According to r2SCAN+rVV10, P-4m2 AlInAs2(100) [zincblende (110)] on I4/mmm Ba2ZnN2(110), fit 2 has a work per unit area to separate the interface into two free surfaces of 1.18 J m⁻², a shortest interatomic distance across the interface of 1.88 Å and a dipole potential step across the interface of 2.69 eV.
According to r2SCAN+rVV10, tetragonal LaCuOSe(100) on matlockite-type PbBrF(001) has a work per unit area to separate the interface into two free surfaces of 0.447 J m⁻², a shortest interatomic distance across the interface of 3.25 Å and a dipole potential step across the interface of -0.721 eV.
At the r2SCAN+rVV10 level, hexagonal MoP(101̄0) on tetragonal ZnGa₂S₄(100) (remark: this method failed a lab check: work of separation) shows a work per unit area to separate the interface into two free surfaces of 0.395 J m⁻².
At the r2SCAN+rVV10 level, cubic HfC(100) on cubic TaC(100) shows a work per unit area to separate the interface into two free surfaces of 4.26 J m⁻², a shortest interatomic distance across the interface of 2.25 Å and a contact potential difference (CPD) of 0.413 eV.
At the r2SCAN+rVV10 level, Pt(001) on La2SiO5(100) (X1 oxyorthosilicate structure) (remark: this method failed a lab check: a work of adhesion's change between two substrates) shows a reversible work per unit area to separate the interface into two free surfaces of 1.23 J m⁻², a Wad (capped at 2γ_metal) of 1.23 J m⁻² and a contact angle of 120 deg.
At the r2SCAN+rVV10 level, hexagonal MnTe(112̄0) on hexagonal CdS(112̄0), coincidence cell 2 shows a work per unit area to separate the interface into two free surfaces of 0.782 J m⁻², a shortest interatomic distance across the interface of 2.43 Å and a dipole potential step across the interface of 0.241 eV.
At the r2SCAN+rVV10 level, rhombohedral NaYS₂(0001) on rhombohedral Al₂O₃(0001) shows a work per unit area to separate the interface into two free surfaces of 1.13 J m⁻², a shortest interatomic distance across the interface of 2.19 Å and a dipole potential step across the interface of -2.22 eV.
According to r2SCAN+rVV10, face-centered cubic Au(111) on trigonal HfS₂(0001) (remark: this method failed a lab check: work of separation) has a work per unit area to separate the interface into two free surfaces of 0.508 J m⁻².